monoclinic ZrO2 (space group P21/c), Ge on Zr's site next to interstitial O, charge +2, at a 3-fold site of O, C1 symmetry | RPBE at r2SCAN's lattice | minimum O-O bond distance at the defect site: 1.488 angstrom | 2nd-shortest O-O bond length at the defect: 1.499 angstrom